With r2SCAN+rVV10, we obtain for K$_{2}$LiTlSb$_{2}$ (space group Ibam) a minimum Li–Sb interatomic distance of 2.96 angstrom, a minimum Tl–Sb interatomic distance of 2.98 angstrom and a minimum K–Sb interatomic distance of 3.54 angstrom.
With r2SCAN+rVV10, we obtain for C11H6N2O (space group P21/c) a minimum C–H interatomic distance of 1.07 angstrom, a minimum C–N interatomic distance of 1.16 angstrom, a shortest C–C distance of 1.20 angstrom and a minimum C–O interatomic distance of 1.34 angstrom.
With r²SCAN, we obtain for CsBa$_{2}$Mn$_{2}$H$_{11}$ (space group I4/mmm) a minimum Mn–H interatomic distance of 1.73 angstrom, a minimum Ba–H interatomic distance of 2.73 angstrom and a minimum Cs–H interatomic distance of 3.12 angstrom.
Calculations on Gd$_{4}$CrOS$_{6}$ (space group Cc) with r²SCAN yield a minimum Gd–O interatomic distance of 2.27 angstrom, a minimum Cr–S interatomic distance of 2.43 angstrom and a minimum Gd–S interatomic distance of 2.68 angstrom.
Calculations on C$_{9}$H$_{3}$Cl$_{4}$NO$_{2}$ (space group P2$_{1}$2$_{1}$2$_{1}$) with r2SCAN+rVV10 yield a minimum C–H interatomic distance of 1.08 angstrom, a minimum C–O interatomic distance of 1.20 angstrom, a minimum C–N interatomic distance of 1.33 angstrom, a shortest C–C distance of 1.38 angstrom and a minimum C–Cl interatomic distance of 1.75 angstrom.
Calculations on La$_{4}$SnAsSe$_{2}$ (space group P2/m) with r2SCAN+rVV10 yield a minimum La–As interatomic distance of 3.08 angstrom, a minimum La–Se interatomic distance of 3.10 angstrom and a minimum La–Sn interatomic distance of 3.14 angstrom.
Calculations on TiNiPtGa (space group I-4m2) with r²SCAN yield a minimum Ni–Ga interatomic distance of 2.66 angstrom, a minimum Ti–Ni interatomic distance of 2.66 angstrom and a minimum Ti–Pt interatomic distance of 2.66 angstrom.
Calculations on Sc$_{2}$MgCSb (space group P4/mmm) with r²SCAN yield a minimum Mg–C interatomic distance of 2.17 angstrom, a minimum Sc–C interatomic distance of 2.28 angstrom and a minimum Sc–Sb interatomic distance of 3.15 angstrom.
With r²SCAN, we obtain for SrCaLa2Co (space group P4/mmm) a minimum La–Co interatomic distance of 2.72 angstrom, a minimum Ca–Co interatomic distance of 3.01 angstrom and a minimum Sr–Ca interatomic distance of 3.84 angstrom.
With r²SCAN, we obtain for La$_{2}$YPt$_{4}$Ga$_{3}$ (space group P-4m2) a minimum Pt–Ga interatomic distance of 2.51 angstrom, a minimum Y–Pt interatomic distance of 2.79 angstrom and a minimum La–Ga interatomic distance of 3.29 angstrom.
Calculations on CmCl$_{5}$ (space group P-1) with r2SCAN+rVV10 yield a shortest Cl–Cl distance of 2.01 angstrom and a Cm–Cl nearest-neighbor distance of 2.69 angstrom.
With r²SCAN, we obtain for TaNi$_{4}$P$_{2}$ (space group P4$_{2}$/mnm) a minimum Ni–P interatomic distance of 2.18 angstrom and a minimum Ta–P interatomic distance of 2.67 angstrom.
Calculations on CoPt5P (space group P4/mmm) with r²SCAN yield a minimum Pt–P interatomic distance of 2.43 angstrom and a minimum Co–Pt interatomic distance of 2.74 angstrom.
Calculations on CaIn$_{2}$SnBi$_{2}$ (space group Pmc2$_{1}$) with r2SCAN+rVV10 yield a minimum Sn–Bi interatomic distance of 3.00 angstrom, a minimum In–Bi interatomic distance of 3.12 angstrom, a shortest In–In distance of 3.17 angstrom and a minimum Ca–Sn interatomic distance of 3.31 angstrom.
Calculations on C$_{22}$H$_{16}$Cd$_{3}$N$_{30}$S$_{6}$ (space group P-1) with r2SCAN+rVV10 yield a minimum C–H interatomic distance of 1.08 angstrom, a minimum C–N interatomic distance of 1.17 angstrom, a minimum C–S interatomic distance of 1.62 angstrom and a minimum Cd–N interatomic distance of 2.20 angstrom.
With r²SCAN, we obtain for Na$_{2}$PuF$_{6}$ (space group Immm) a minimum Pu–F interatomic distance of 2.19 angstrom and a minimum Na–F interatomic distance of 2.39 angstrom.